When ScRh2Si (I4/mmm) is calculated with PET-OMAD-S (machine-learned potential), the bulk modulus B is 193 GPa.

We ran PET-OMat-S (machine-learned potential) on La2PdGa10 (I4/mmm, no. 139) and found that its bulk modulus B is 66 GPa.

We ran SOGGA on AgCuAl2Te4 (I-42m) and found that its bulk modulus B is 56 GPa.

We ran MACE-MPA-0 (machine-learned potential) on Sr2CoCuP2 (P-6m2, no. 187) and found that its bulk modulus B is 71 GPa.

We ran PET-OMat-S (machine-learned potential) on Ir4CoAl5 (P4/mmm, no. 123) and found that its bulk modulus B is 217 GPa.

We ran PBEsol on CaMg5Sn6 (C2/m, no. 12) and found that its bulk modulus B is 48 GPa.

We ran HISS on Sc4CSe3 (Cmmm, no. 65) and found that its bulk modulus B is 102 GPa.

When VCoNi2Si5 (Imm2, no. 44) is calculated with PBEsol, the bulk modulus B is 181 GPa.